{"formula": "SrY4S5", "sg": "R-3m, #166", "xc": "PBEsol", "remark": "doubtful", "D(E) averaged from about 0.2 eV below to about 0.2 eV above E_F [states/eV per atom]": 0.348}
{"formula": "Y3Ir2AgIn3", "sg": "P-62m, #189", "case": "external pressure of 4 GPa", "xc": "r2SCAN", "D(E) averaged from about 0.2 eV below to about 0.2 eV above E_F [states/eV per atom]": 0.591}
{"formula": "NiZn3", "sg": "I4/mmm, #139", "xc": "r2SCAN", "D(E) averaged from about 0.2 eV below to about 0.2 eV above E_F [states/eV per atom]": 0.268, "⟨v_F⟩ [10⁵ m/s]": 8.365}
{"formula": "W2TaSe6", "sg": "Cm", "xc": "rev-vdW-DF2", "D(E) averaged from about 0.2 eV below to about 0.2 eV above E_F [states/eV per atom]": 0.401}
{"formula": "Ga3AlNSb3", "sg": "R3m", "xc": "LAK", "D(E) averaged from about 0.2 eV below to about 0.2 eV above E_F [states/eV per atom]": 0.124}
{"formula": "GaSe", "sg": "P63/mmc, #194", "xc": "r2SCAN", "D(E) averaged from about 0.2 eV below to about 0.2 eV above E_F [states/eV per atom]": 0.347, "⟨v_F⟩ [10⁵ m/s]": 7.293, "total energy with respect to the I4/mmm structure [meV atom⁻¹]": 94.54}
{"formula": "Co2AsO6", "sg": "P-31m", "xc": "r2SCAN-L", "D(E) averaged from about 0.2 eV below to about 0.2 eV above E_F [states/eV per atom]": 0.519, "DOS spin polarization near E_F [%]": -78.58, "max. atomic spin moment m_s [μB]": 0.273}
{"formula": "Y2Ag2Ga3", "sg": "C2/m, #12", "xc": "HSE06", "D(E) averaged from about 0.2 eV below to about 0.2 eV above E_F [states/eV per atom]": 0.311}
{"formula": "γ-TiAl", "sg": "P4/mmm", "xc": "MS2", "D(E) averaged from about 0.2 eV below to about 0.2 eV above E_F [states/eV per atom]": 0.814, "⟨v_F⟩ [10⁵ m/s]": 3.963}
{"formula": "L12 FePd3", "sg": "Pm-3m", "xc": "HSEsol", "D(E) averaged from about 0.2 eV below to about 0.2 eV above E_F [states/eV per atom]": 0.321, "DOS spin polarization near E_F [%]": -52.27, "max. atomic spin moment m_s [μB]": 3.820, "experimental value": "ordered moment = 2.73 μB (AuCu3 type, for Fe, literature value, atomic order possibly incomplete)"}
{"formula": "SnCd3SeTe3", "sg": "Amm2", "case": "+1.5% shear strain between [100] and [010]", "xc": "LDA", "D(E) averaged from about 0.2 eV below to about 0.2 eV above E_F [states/eV per atom]": 0.149}
{"formula": "HfCoSi", "sg": "R-3m", "xc": "HSE06", "D(E) averaged from about 0.2 eV below to about 0.2 eV above E_F [states/eV per atom]": 0.212}
{"formula": "Ru3ZnSi2", "sg": "P4/mmm", "case": "at 12 GPa", "xc": "r2SCAN", "D(E) averaged from about 0.2 eV below to about 0.2 eV above E_F [states/eV per atom]": 0.567}
{"formula": "Ta3Mn2Ag", "sg": "P4/mmm, #123", "xc": "HSE06", "D(E) averaged from about 0.2 eV below to about 0.2 eV above E_F [states/eV per atom]": 0.623}
{"formula": "C54 TiGe2", "sg": "Fddd, #70", "xc": "LDA", "D(E) averaged from about 0.2 eV below to about 0.2 eV above E_F [states/eV per atom]": 0.359}
{"formula": "gupeiite (Fe3Si)", "case": "-1.5% strain applied along the [111] axis", "xc": "PBEsol", "D(E) averaged from about 0.2 eV below to about 0.2 eV above E_F [states/eV per atom]": 0.929, "⟨v_F⟩ [10⁵ m/s]": 1.984, "DOS spin polarization near E_F [%]": 17.90, "max. atomic spin moment m_s [μB]": 2.465, "uniaxial stress (tension positive) [GPa]": -6.419, "experimental value": "unstrained Fe3Si (DO3, Fm-3m): ordered moment = 2.2 μB (for Fe, B site)"}